Computed values

compound; theory; remark; thermochemical threshold energy at 0 K [eV]
the gas-phase dissociative electron attachment e⁻ + BH(NEtMe) → BH + NEtMe⁻; ωB97M-V//ωB97X-D3(BJ); not checked against measurements; 3.96